We ran r2SCAN+rVV10 on the etch step (*Si)(*SiH)2SiF + HCl(g) → (*SiH)2SiClF + *SiH (HCl breaking the Si-Si back bond) on hydrogen-terminated silicon (110) with one Si-H bond per top-layer atom (periodic slab with a lateral area of 1.25 nm²) (remark: not checked against measurements) and found that its E_ads = E(surface + reactant) − E(surface) − E(reactant) is -0.23 eV and its E(product) − E(separated reactants) is -0.63 eV.
We ran rev-vdW-DF2//r2SCAN+rVV10 on the etch step (*O)3Si(OH) + HCl(g) → (*O)3SiCl + H2O(g) (HCl replacing OH) on amorphous SiO2 with 1.4 free OH per nm² (at the Si that starts bonded to O at 1.62, O at 1.64, O at 1.64 and O at 1.66 Å, whose 1.62 Å bond breaks, 1.45 nm² cell) (remark: not checked against measurements; one patch of a glass that a learned potential made; one site of one small amorphous model; the surface is metastable, as it has a lower form) and found that its E_ads = E(surface + reactant) − E(surface) − E(reactant) is -0.37 eV.